1. C4H7CuNO5 (P21/c): r2SCAN+rVV10 Bader partial charge averaged over N sites -1.11 e, Bader partial charge averaged over H sites 0.30 e, Bader partial charge averaged over Cu sites 1.20 e, Bader partial charge averaged over C sites 1.00 e, Bader partial charge averaged over O sites -1.24 e
2. tetragonal Zr2TiNbO (P4/mmm): DFT (r2SCAN) Bader partial charge averaged over Zr sites 0.90 e, Bader partial charge averaged over Ti sites 0.78 e, Bader partial charge averaged over Nb sites -1.07 e, Bader partial charge averaged over O sites -1.52 e
3. tetragonal Hf2Pt (I4/mmm): DFT (r2SCAN) Bader partial charge averaged over Pt sites -1.81 e
4. hexagonal NdCdGa (P-62m): DFT (r2SCAN) Bader partial charge averaged over Nd sites 1.36 e, Bader partial charge averaged over Cd sites -0.35 e, Bader partial charge averaged over Ga sites -1.02 e
5. Ce2PO2 (P-3m1): DFT (r2SCAN) Bader partial charge averaged over Ce sites 2.04 e, Bader partial charge averaged over P sites -1.47 e, Bader partial charge averaged over O sites -1.30 e
6. KEr2Cu3Se5 (Cmcm): DFT (r2SCAN) Bader partial charge averaged over K sites 0.83 e, Bader partial charge averaged over Er sites 1.86 e, Bader partial charge averaged over Cu sites 0.35 e, Bader partial charge averaged over Se sites -1.12 e
7. SbCl5 (P21/c): r2SCAN+rVV10 Bader partial charge averaged over Sb sites 2.32 e, Bader partial charge averaged over Cl sites -0.46 e
8. monoclinic C18H12Br2O2 (P2_1): r2SCAN+rVV10 Bader partial charge averaged over C sites 0.10 e, Bader partial charge averaged over H sites 0.05 e, Bader partial charge averaged over O sites -1.16 e, Bader partial charge averaged over Br sites -0.06 e
9. Ba2BiAlSe5 (Cmc21): r2SCAN+rVV10 Bader partial charge averaged over Ba sites 1.46 e, Bader partial charge averaged over Bi sites 1.16 e, Bader partial charge averaged over Al sites 2.18 e, Bader partial charge averaged over Se sites -1.25 e
10. monoclinic La2AgGa2 (C2/m): DFT (r2SCAN) Bader partial charge averaged over La sites 1.36 e, Bader partial charge averaged over Ag sites -0.84 e, Bader partial charge averaged over Ga sites -0.94 e
11. trigonal LaAuZnP2 (P3m1): DFT (r2SCAN) Bader partial charge averaged over La sites 1.67 e, Bader partial charge averaged over Au sites -0.34 e, Bader partial charge averaged over Zn sites 0.67 e, Bader partial charge averaged over P sites -1.00 e
12. Cs2Pb(OH)6 (R-3): DFT (r2SCAN) Bader partial charge averaged over Cs sites 0.88 e, Bader partial charge averaged over Pb sites 2.16 e, Bader partial charge averaged over O sites -1.22 e, Bader partial charge averaged over H sites 0.57 e